{"formula": "Th diffusion in fcc Ir along the Σ3 (111) symmetric tilt grain boundary with tilt axis [1-10]", "xc": "r2SCAN meta-GGA", "remark": "this method missed its lab check", "Em of the substitutional Th–Ir vacancy pair along [1-10] [eV]": 2.44, "Em of the substitutional Th–Ir vacancy pair along [11-2] [eV]": 2.44}